According to HSE06 + transition-state theory with r2SCAN prefactors, interstitial hydrogen in amorphous gallium zinc oxide (Ga:Zn = 1:5) (150-atom supercell, sample 6) (remark: a learned potential made the glass; the activation energy is too high, to judge by measurements) has a base-10 logarithm of the diffusivity prefactor D0 in cm²/s in the +1 charge state, 100–400 °C of -1.8.